DFT results

According to rev-vdW-DF2, ordered GeS₀.₂₅Te₀.₇₅ (space group Pm) (+0.75% equibiaxial strain in (001)) has a longest Ge bond length in the first coordination shell of 3.303 Å and a lattice strain perpendicular to the (001) planes of -0.048 %.
According to GGA-PBEsol, the gallium aluminum arsenide Ga₂AlAs₃ (space group Imm2) (+1% equibiaxial strain in (001)) has a min. optical phonon freq. at Γ (imag. as negative) of 74.56 cm^-1.